[WC] WRu2Zn in P4/mmm, on the lattice of WCo2Zn: density of states within about 0.2 eV of the Fermi energy = 0.882 states/eV per atom, avg. Fermi velocity vF = 5.221 10⁵ m/s
[hybrid DFT (HSE06)] GeSe in P63/mmc: density of states within about 0.2 eV of the Fermi energy = 0.045 states/eV per atom
[DFT (r2SCAN)] Ag2Te2S in C2/m, +3% uniaxial strain along [010]: density of states within about 0.2 eV of the Fermi energy = 0.450 states/eV per atom, energy relative to the unstrained structure = 1.914 meV/atom, σ (uniaxial, tension positive) = 0.771 GPa
[DFT (r2SCAN)] hexagonal Cu2Ge3 in P63/mmc, hexagonal, on the lattice of Au2Ge3: density of states within about 0.2 eV of the Fermi energy = 0.471 states/eV per atom
[r2SCAN+SOC] Sc4Ag2CuAl in R-3m: density of states within about 0.2 eV of the Fermi energy = 0.721 states/eV per atom
[r2SCAN+SOC] monoclinic Al2Ru2La2C in C2/m, monoclinic: density of states within about 0.2 eV of the Fermi energy = 0.540 states/eV per atom
[DFT-PBEsol] monoclinic PtPbO4 in P2/m, monoclinic: density of states within about 0.2 eV of the Fermi energy = 0.057 states/eV per atom, VRH shear modulus G = 59.03 GPa, E_VRH = 155.5 GPa, νH = 0.317, polycrystalline longitudinal sound velocity = 4.593 km/s, polycrystalline transverse sound velocity = 2.377 km/s
[TM] trigonal Ni6N in P-31m, trigonal: density of states within about 0.2 eV of the Fermi energy = 1.053 states/eV per atom
[r2SCAN+rVV10] trigonal MoVSi3C5 in P3m1, trigonal, on the lattice of TaMoSi3C5: density of states within about 0.2 eV of the Fermi energy = 0.298 states/eV per atom
[WC] tetragonal GaBSi4As2 in I-4, tetragonal, on the lattice of GaBSi4P2: density of states within about 0.2 eV of the Fermi energy = 0.050 states/eV per atom
[HSEsol] Ti4GaC2S in P-6m2: density of states within about 0.2 eV of the Fermi energy = 0.195 states/eV per atom
[rSCAN] monoclinic Al2Ni in C2/m, monoclinic: density of states within about 0.2 eV of the Fermi energy = 0.376 states/eV per atom
[hybrid DFT (HSE06)] orthorhombic Zn4Ag3CuLi in Imm2, orthorhombic, +1% biaxial strain in the (010) plane: density of states within about 0.2 eV of the Fermi energy = 0.230 states/eV per atom, energy relative to the unstrained structure = 1.437 meV/atom, average in-plane normal stress (+ tensile, − compressive) = 1.564 GPa
[DFT-PBEsol] tetragonal MnV5Si2 in P-4m2, tetragonal, +1.5% uniaxial strain along [001], other dimensions held: density of states within about 0.2 eV of the Fermi energy = 0.706 states/eV per atom, energy relative to the unstrained structure = 3.734 meV/atom, σ (uniaxial, tension positive) = 6.518 GPa
[OFR2] InSe in I4/mmm, +1% biaxial strain in the (001) plane, other dimensions held: density of states within about 0.2 eV of the Fermi energy = 0.095 states/eV per atom, energy relative to the unstrained structure = 1.807 meV/atom, average in-plane normal stress (+ tensile, − compressive) = 1.305 GPa
[hybrid DFT (HSE06)] rhombohedral SnIn2AgAu2 in R3m, rhombohedral, -3.6% biaxial strain in the (0001) plane: density of states within about 0.2 eV of the Fermi energy = 0.276 states/eV per atom